First-principles data

HfV3Ga2N2 (space group P3m1), neutral V-on-Hf antisite, 32-atom cell; r²SCAN; density of states N(E) averaged over approximately EF ± 0.4 eV: 0.675 states/eV per atom
Ba3SrCa2Tc2O12 (space group P-4); GGA-PBEsol; density of states N(E) averaged over approximately EF ± 0.4 eV: 0.517 states/eV per atom; mixing enthalpy with respect to I4/m Ba2CaTcO6 and I4/m Sr2CaTcO6: 6.005 meV/atom
Sc5Si3 (space group P6_3/mcm, hexagonal); MS-B86bl; density of states N(E) averaged over approximately EF ± 0.4 eV: 0.609 states/eV per atom
BeSnPBi (space group Cc, monoclinic); GGA-PBEsol; density of states N(E) averaged over approximately EF ± 0.4 eV: 0.088 states/eV per atom
VTi2CN2 (space group I4mm, tetragonal), phosphorus incorporated on the carbon sublattice, 1 in 5; HSE; density of states N(E) averaged over approximately EF ± 0.4 eV: 0.370 states/eV per atom
Hf7TiC8 (space group C2/m); MS-B86bl; density of states N(E) averaged over approximately EF ± 0.4 eV: 0.140 states/eV per atom
HfZrIr4 (space group F-43m); HSE12s; density of states N(E) averaged over approximately EF ± 0.4 eV: 0.787 states/eV per atom
La5Ru2Au (space group Fmmm), neutral Au vacancy, 32-atom cell; r2SCAN+SOC; density of states N(E) averaged over approximately EF ± 0.4 eV: 0.882 states/eV per atom
Pt5ScAs (space group P4/mmm, tetragonal); HSE (remark: doubtful: the average over energy may be far from the value at the Fermi level itself, and can even change the other way); density of states N(E) averaged over approximately EF ± 0.4 eV: 0.178 states/eV per atom
Sc4AgAl3 (space group Pmmm); rev-vdW-DF2; density of states N(E) averaged over approximately EF ± 0.4 eV: 0.712 states/eV per atom
OsRu2Pd4 (space group C2/m); BEEF-vdW; density of states N(E) averaged over approximately EF ± 0.4 eV: 1.240 states/eV per atom; mixing enthalpy with respect to C2/m Os3Pd4 and C2/m Ru3Pd4: -3.947 meV/atom
Al3PdRh2 (space group P4/mmm, tetragonal), mercury incorporated on the aluminum sublattice (8-fold site), 8.33% Hg; MS-PBEl; density of states N(E) averaged over approximately EF ± 0.4 eV: 0.358 states/eV per atom
MnVZr2Ge2 (space group P-4m2, tetragonal), copper incorporated on the manganese sublattice, 1 in 4; r²SCAN (remark: doubtful); density of states N(E) averaged over approximately EF ± 0.4 eV: 0.530 states/eV per atom; spin polarization P close to the Fermi level: -9.86 %; total magnetization of the cell: 1.368 μB; maximum local spin moment: 3.331 μB
Al4Au3MgSr2 (space group P-4m2, tetragonal), neutral magnesium on the gold site (4-fold site), 30-atom cell; GGA-PBEsol; density of states N(E) averaged over approximately EF ± 0.4 eV: 0.493 states/eV per atom
Al4AgTi3 (space group P2/m, monoclinic); MS2; density of states N(E) averaged over approximately EF ± 0.4 eV: 0.681 states/eV per atom
ordered Sn0.5Ge0.25Si0.25 (space group P6_3mc, hexagonal), neutral vacancy on the germanium sublattice, 32-atom cell; mBEEF; density of states N(E) averaged over approximately EF ± 0.4 eV: 0.255 states/eV per atom